| Compound | Symmetry | Method | Result |
|---|---|---|---|
| tetragonal Fe2MnAl | P4mm | r²SCAN | electrons per atom (filled shells, Fe 3d) 6.8; band centre from the Fermi level (filled shells, Fe 3d) -2.43 eV; electrons per atom (filled shells, Mn 3d) 5.8; band centre from the Fermi level (filled shells, Mn 3d) -2.46 eV; electrons per atom (filled shells, Al 3p) 2.6; band centre from the Fermi level (filled shells, Al 3p) -3.78 eV |
| tetragonal Co2NiGe | I4/mmm | r²SCAN | electrons per atom (filled shells, Co 3d) 7.8; band centre from the Fermi level (filled shells, Co 3d) -2.63 eV; electrons per atom (filled shells, Ni 3d) 8.8; band centre from the Fermi level (filled shells, Ni 3d) -2.44 eV; electrons per atom (filled shells, Ge 4s) 1.5; band centre from the Fermi level (filled shells, Ge 4s) -10.13 eV |
| rhombohedral LaIr3Si7 | R-3c | r²SCAN | electrons per atom (filled shells, Si 3p) 2.6; band centre from the valence band top (filled shells, Si 3p) -4.97 eV |
| MgZrMo | P4/nmm | r²SCAN | electrons per atom (filled shells, Zr 4d) 3.2; band centre from the Fermi level (filled shells, Zr 4d) -1.76 eV; electrons per atom (filled shells, Mo 4d) 5.2; band centre from the Fermi level (filled shells, Mo 4d) -2.36 eV |
| triclinic RbInAs2O7 | P-1 | r²SCAN | electrons per atom (filled shells, As 4s) 0.5; band centre from the valence band top (filled shells, As 4s) -8.21 eV; electrons per atom (filled shells, As 4p) 1.2; band centre from the valence band top (filled shells, As 4p) -4.29 eV; electrons per atom (filled shells, O 2p) 5.0; band centre from the valence band top (filled shells, O 2p) -1.94 eV |
| monoclinic Ca5Ge2N6 | C2/m | r²SCAN | electrons per atom (filled shells, Ge 4s) 1.0; band centre from the valence band top (filled shells, Ge 4s) -10.00 eV; electrons per atom (filled shells, Ge 4p) 1.2; band centre from the valence band top (filled shells, Ge 4p) -3.32 eV; electrons per atom (filled shells, N 2p) 4.6; band centre from the valence band top (filled shells, N 2p) -1.61 eV |
| SrLaAl4 | F-43m | r²SCAN | electrons per atom (filled shells, La 5d) 2.5; band centre from the Fermi level (filled shells, La 5d) -2.00 eV; electrons per atom (filled shells, La 4f) 0.2; band centre from the Fermi level (filled shells, La 4f) -1.33 eV; electrons per atom (filled shells, Al 3p) 2.2; band centre from the Fermi level (filled shells, Al 3p) -2.66 eV |
| tetragonal V8Mo | I4/mmm | r²SCAN | electrons per atom (filled shells, V 3d) 4.0; band centre from the Fermi level (filled shells, V 3d) -1.45 eV; electrons per atom (filled shells, Mo 4d) 5.5; band centre from the Fermi level (filled shells, Mo 4d) -2.20 eV |
| cubic V6CrSi | Pm-3 | r²SCAN | electrons per atom (filled shells, V 3d) 4.0; band centre from the Fermi level (filled shells, V 3d) -1.56 eV; electrons per atom (filled shells, Cr 3d) 5.1; band centre from the Fermi level (filled shells, Cr 3d) -1.84 eV; electrons per atom (filled shells, Si 3p) 3.2; band centre from the Fermi level (filled shells, Si 3p) -3.67 eV |
| Ta3Al2C | P4132 | r²SCAN | electrons per atom (filled shells, Ta 5d) 4.0; band centre from the Fermi level (filled shells, Ta 5d) -3.01 eV; electrons per atom (filled shells, Al 3p) 2.3; band centre from the Fermi level (filled shells, Al 3p) -3.87 eV; electrons per atom (filled shells, C 2p) 3.3; band centre from the Fermi level (filled shells, C 2p) -4.46 eV |
| triclinic C7H8O3 | P-1 | r2SCAN+rVV10 | electrons per atom (filled shells, C 2p) 2.7; band centre from the valence band top (filled shells, C 2p) -5.30 eV; electrons per atom (filled shells, H 1s) 0.7; band centre from the valence band top (filled shells, H 1s) -5.68 eV; electrons per atom (filled shells, O 2p) 4.4; band centre from the valence band top (filled shells, O 2p) -4.59 eV |
| Ba(PF6)Cl | R3m | r²SCAN | electrons per atom (filled shells, Ba 5p) 6.0; band centre from the valence band top (filled shells, Ba 5p) -10.42 eV; electrons per atom (filled shells, P 3p) 0.8; band centre from the valence band top (filled shells, P 3p) -7.42 eV; electrons per atom (filled shells, Cl 3p) 5.8; band centre from the valence band top (filled shells, Cl 3p) -0.40 eV |
| Y3GeN | Cmcm | r²SCAN | electrons per atom (filled shells, Y 4d) 1.9; band centre from the Fermi level (filled shells, Y 4d) -2.17 eV; electrons per atom (filled shells, Ge 4s) 1.4; band centre from the Fermi level (filled shells, Ge 4s) -8.48 eV; electrons per atom (filled shells, Ge 4p) 3.2; band centre from the Fermi level (filled shells, Ge 4p) -2.22 eV |
| orthorhombic Hf3Zr3In2 | Pmmm | r²SCAN | electrons per atom (filled shells, Hf 5d) 3.0; band centre from the Fermi level (filled shells, Hf 5d) -1.52 eV; electrons per atom (filled shells, Zr 4d) 3.1; band centre from the Fermi level (filled shells, Zr 4d) -1.47 eV; electrons per atom (filled shells, In 5s) 1.1; band centre from the Fermi level (filled shells, In 5s) -6.41 eV |
| Lu6Mn23 | Fm-3m | r²SCAN | electrons per atom (filled shells, Lu 5d) 2.3; band centre from the Fermi level (filled shells, Lu 5d) -2.14 eV; electrons per atom (filled shells, Lu 4f) 14; band centre from the Fermi level (filled shells, Lu 4f) -5.08 eV; electrons per atom (filled shells, Mn 3d) 5.6; band centre from the Fermi level (filled shells, Mn 3d) -3.04 eV |
| orthorhombic In4AsP3 | Amm2 | r2SCAN+rVV10 | electrons per atom (filled shells, In 5s) 1.0; band centre from the valence band top (filled shells, In 5s) -6.04 eV; electrons per atom (filled shells, In 5p) 1.7; electrons per atom (filled shells, As 4s) 1.5; band centre from the valence band top (filled shells, As 4s) -10.52 eV; electrons per atom (filled shells, As 4p) 3.8 |
| monoclinic Na3Li2TlI6 | C2/m | r2SCAN+rVV10 | electrons per atom (filled shells, Tl 6s) 2.0; band centre from the valence band top (filled shells, Tl 6s) -3.88 eV; electrons per atom (filled shells, Tl 6p) 1.1; electrons per atom (filled shells, I 5p) 5.6; band centre from the valence band top (filled shells, I 5p) -1.80 eV |
| monoclinic NiSeO3 | C2/m | r2SCAN+U+rVV10 | electrons per atom (filled shells, Ni 3d) 8.2; band centre from the valence band top (filled shells, Ni 3d) -2.79 eV; electrons per atom (filled shells, Se 4p) 2.1; band centre from the valence band top (filled shells, Se 4p) -5.13 eV; electrons per atom (filled shells, O 2p) 5.0; band centre from the valence band top (filled shells, O 2p) -3.25 eV |
| C2H8N2S2Zn2 | Pbca | r2SCAN+rVV10 | electrons per atom (filled shells, N 2p) 4.1; band centre from the valence band top (filled shells, N 2p) -5.90 eV; electrons per atom (filled shells, H 1s) 0.6; band centre from the valence band top (filled shells, H 1s) -6.41 eV; electrons per atom (filled shells, Zn 3d) 10; band centre from the valence band top (filled shells, Zn 3d) -5.47 eV |
| Nb6CuGa | Pm-3 | r²SCAN | electrons per atom (filled shells, Nb 4d) 4.3; band centre from the Fermi level (filled shells, Nb 4d) -1.98 eV; electrons per atom (filled shells, Cu 3d) 9.6; band centre from the Fermi level (filled shells, Cu 3d) -3.39 eV; electrons per atom (filled shells, Ga 4s) 1.0; band centre from the Fermi level (filled shells, Ga 4s) -7.21 eV |
| monoclinic C12H15N3S2 | Cc | r2SCAN+rVV10 | electrons per atom (filled shells, C 2p) 2.8; band centre from the valence band top (filled shells, C 2p) -5.04 eV; electrons per atom (filled shells, H 1s) 0.7; band centre from the valence band top (filled shells, H 1s) -5.29 eV; electrons per atom (filled shells, N 2p) 3.5; band centre from the valence band top (filled shells, N 2p) -4.74 eV |
| hexagonal Hf2BiAs | P63/mmc | r²SCAN | electrons per atom (filled shells, As 4s) 1.4; band centre from the Fermi level (filled shells, As 4s) -12.38 eV; electrons per atom (filled shells, As 4p) 3.7; band centre from the Fermi level (filled shells, As 4p) -4.49 eV |
| cubic Fe5Al8 | I-43m | r²SCAN | electrons per atom (filled shells, Fe 3d) 6.9; band centre from the Fermi level (filled shells, Fe 3d) -2.61 eV; electrons per atom (filled shells, Al 3p) 2.4; band centre from the Fermi level (filled shells, Al 3p) -4.43 eV |
| hexagonal CsAs4O6Br | P6/mmm | r2SCAN+rVV10 | electrons per atom (filled shells, O 2p) 4.9; band centre from the valence band top (filled shells, O 2p) -3.87 eV; electrons per atom (filled shells, Br 4p) 5.6; band centre from the valence band top (filled shells, Br 4p) -1.16 eV |